Within LAK, In2GaAlO6 [Cm] (+2% biaxial strain in the (001) plane) is found to have a hole conductivity effective mass (directional harmonic mean) of 2.458 m0.

Within PBEsol, Al3Sc2InN6 [Amm2] is found to have a hole conductivity effective mass (directional harmonic mean) of 0.664 m0.

ZnMgCl4 [P2/m] was studied in PBEsol+D3 (remark: doubtful), where its hole conductivity effective mass (directional harmonic mean) equals 2.198 m0.

Within PBE, Ge2TiSnO6 [R3m] is found to have a hole conductivity effective mass (directional harmonic mean) of 2.222 m0.

Within r2SCAN, In2TeSe [P3m1] is found to have a hole conductivity effective mass (directional harmonic mean) of 0.170 m0.

Within PBEsol, In7AlP7As [Pm] (+1.5% biaxial strain in the (001) plane, other dimensions held) is found to have a hole conductivity effective mass (directional harmonic mean) of 0.122 m0, an E(ε) − E(0) of 5.475 meV/atom and a half-trace of the in-plane stress tensor (compression negative) of 2.290 GPa.

Within r2SCAN, magnesium oxide (MgO) (+3% uniaxial strain along [111]) is found to have a hole conductivity effective mass (directional harmonic mean) of 0.887 m0.

α-silicon nitride (-2.4% uniaxial strain along [0001]) was studied in GFN1-xTB (tight binding) (remark: doubtful), where its hole conductivity effective mass (directional harmonic mean) equals 2.547 m0.

Within LDA, Tl2Cs3Cl5 [P4/mmm] (remark: doubtful) is found to have a hole conductivity effective mass (directional harmonic mean) of 1.978 m0.

Within MS2, Na2K2PBr [P4mm] (remark: doubtful) is found to have a hole conductivity effective mass (directional harmonic mean) of 0.540 m0.

Zr2Hf2S3Se5 [P3m1] (+3% biaxial strain in the (0001) plane) was studied in LDA (remark: doubtful: the gap is so narrow that the bands may be inverted), where its hole conductivity effective mass (directional harmonic mean) equals 0.511 m0.

Zn2MgO3 [Cmc21] was studied in mBJ (remark: doubtful), where its hole conductivity effective mass (directional harmonic mean) equals 1.387 m0.

Within r2SCAN, Al2PAs [Pmn21] (remark: doubtful) is found to have a hole conductivity effective mass (directional harmonic mean) of 0.456 m0.

Within r2SCAN, Cu3TaAs2I2 [Cmm2] (+1.5% biaxial strain in the (010) plane, other dimensions held) is found to have a hole conductivity effective mass (directional harmonic mean) of 0.454 m0.

NbBa2ScO6 [Amm2] was studied in RPBE, where its hole conductivity effective mass (directional harmonic mean) equals 1.721 m0.

B1 gallium nitride (+1.6% uniaxial strain along [111]) was studied in PW91 (remark: doubtful: the gap is so narrow that the bands may be inverted), where its hole conductivity effective mass (directional harmonic mean) equals 0.652 m0. Experiment gives unstrained GaN (wurtzite, P63mc) a hole mass of 0.8 m_e (approximate).